Simulation summary

According to r²SCAN+rVV10, the band of the umbrella of CH3 bonded to Si (9 modes per cell) on CH₃-terminated Si(111) (one CH₃ per surface Si atom) (1.2 nm² surface cell) has a harmonic vibrational frequency of the band's lowest mode of 1231 cm⁻¹ and a position of the band's highest-lying mode in the harmonic approximation of 1269 cm⁻¹.

According to r²SCAN+rVV10, the band of the antisymmetric C-H stretch of CH3 bonded to O (4 modes per cell) at the reacting site after the step O-H* + Si(nPr)(OMe)3 → O-Si(nPr)(OMe)2* + MeOH on amorphous SiO₂ with 4.1 OH/nm² (1.5 nm² surface cell) (remark: such values missed their lab check in r2SCAN+rVV10; one small patch, and a learned potential made the glass; the product may have lower forms) has a harmonic vibrational frequency of the band's lowest mode of 3085 cm⁻¹ and a position of the band's highest-lying mode in the harmonic approximation of 3143 cm⁻¹.